Computed values

CH₂C(O)CHC(C)O adsorbed on the Mo(321) surface by r2SCAN+rVV10//rev-vdW-DF2 (remark: the same calculation in rev-vdW-DF2 missed its lab check) → formation energy (against CH4(g), H2O(g) and H2(g)) 3.05 eV
CNH₂ on Si-terminated hexagonal MoSi₂(101̄1) by RPBE//rev-vdW-DF2 (remark: the same calculation in rev-vdW-DF2 missed its lab check) → formation energy (against CH4(g), NH3(g) and H2(g)) 2.01 eV